With r2SCAN, we obtain for the (110) surface of SrAlO(BO3) (Pccn) (ending in O over O) a surface energy of 0.68 J/m2.
Calculations on a (100)-oriented ScNbCo₂Bi₂ surface (No. 31) (ScNbCo₂Bi₂ termination above ScNbCo₂Bi₂) with r2SCAN yield a surface energy of 1.53 J/m2.
Calculations on a (101̄1)-oriented Ag₃AuS₂ surface (No. 155) (Ag termination above S) with r2SCAN yield a surface energy of 0.36 J/m2.
With r2SCAN, we obtain for a (110)-oriented K2NiF4-type Ca₂GeO₄ surface (No. 139) (half a plane of O termination above Ca₂GeO₂) a surface energy of 1.05 J/m2.
With r2SCAN, we obtain for a (011)-oriented UO₂(IO₃)₂ surface (No. 14) (I termination above O) a surface energy of 0.33 J/m2.
With r2SCAN, we obtain for a (010)-oriented GaTaO₄ surface (No. 65) (O termination above GaTaO₂) a surface energy of 0.44 J/m2.
Calculations on a (110)-oriented φ-AgIn₂ surface (half a plane of In termination above In) with r2SCAN yield a surface energy of 0.57 J/m2.
With r2SCAN+rVV10, we obtain for the (012) surface of FeS6F2 (P-1) (ending in S over F) a surface energy of 0.10 J/m2.
With r2SCAN, we obtain for a (001)-oriented Y₂PdAu surface (No. 11) (Y termination above Pd) a surface energy of 1.35 J/m2.
With r2SCAN, we obtain for a (011̄2)-oriented LiRhF₆ surface (No. 148) (F termination above 2 F) a surface energy of 0.12 J/m2.
With r2SCAN, we obtain for a (100)-oriented Ba₃Si₄ surface (No. 136) (half a plane of Ba termination above Si) (remark: The ionisation energy lies outside the usual range, so it may be wrong) a surface energy of 0.75 J/m2.
Calculations on the (110) face of coldwellite (Pd₃Ag₂S) (half a plane of Pd₂S₂ termination above Pd) with r2SCAN yield a surface energy of 1.02 J/m2.
Calculations on the (001) surface of Sr2MnTeO6 (I4/m) (ending in half a plane of Sr over O) with r2SCAN+U yield a surface energy of 1.32 J/m2.
Calculations on a (110)-oriented Ca₂V₃O₈ surface (No. 12) (O termination above O and CaV) with r2SCAN+U yield a surface energy of 0.92 J/m2.
With r2SCAN, we obtain for a (100)-oriented KCuUS₃ surface (No. 63) (KCuUS₃ termination above KCuUS₃) a surface energy of 0.76 J/m2.
Calculations on a (11̄0)-oriented RbSbBrF₃ surface (No. 2) (F termination above Sb) with r2SCAN yield a surface energy of 0.14 J/m2.